Calculated properties

[DFT-HSE06] F4 K2 O1 S1 Te1 (Cm, #8), in the Rb2TeSOF4 lattice: calculated smallest direct gap = 3.397 eV
[DFT-PBEsol] CdSnO3 (cadmium metastannate) (R3c, #161): lowest optical phonon at the zone centre (negative if imaginary) = 93.38 cm⁻¹
[DFT-PBEsol] Hf1 Ni1 P1 (P-6m2, #187): formation energy = -1.2 eV per atom
[DFT-HSE06] Cl5 Fr2 O1 W1 (I4mm, #107) (remark: without LO-TO splitting): highest zone-center phonon frequency = 1003 cm⁻¹
[DFT-r2SCAN] O4 Sb1 Sc1 (P2_1/c, #14) (remark: without LO-TO splitting): highest zone-center phonon frequency = 784 cm⁻¹
[DFT-r2SCAN] ordered GaSb0.4As0.6 (Cm, #8): formation energy = -0.3 eV per atom
[DFT-PBEsol] F6 Fe1 Ta1 (Fm-3m, #225), ε_[001] = +2%, uniaxial: lowest optical phonon at the zone centre (negative if imaginary) = 38.92 cm⁻¹
[MS-B86bl] TiFeCoSi (F-43m): volume = 12 Å³ per atom